PBEsol predicts that SnGeTe2 in R3m (1/1 SL) has a density of 6.498 g/cm³, a mean distance to the nearest neighbour of 2.963 Å, a lattice constant a of 4.297 Å, a lattice constant c of 21.41 Å, a mean distance from Ge to its 6 nearest neighbours of 2.985 Å and a mean distance from Sn to its 6 nearest neighbours of 3.137 Å.
PBEsol predicts that Cu4O2SeS in P21 (2 + 2 superlattice) has a density of 5.827 g/cm³, a mean distance to the nearest neighbour of 2.048 Å, a lattice constant a of 5.705 Å, a β of the conventional cell of 91.22 °, a mean distance from Se to its 4 nearest neighbours of 2.358 Å and a mean distance from S to its 4 nearest neighbours of 2.244 Å.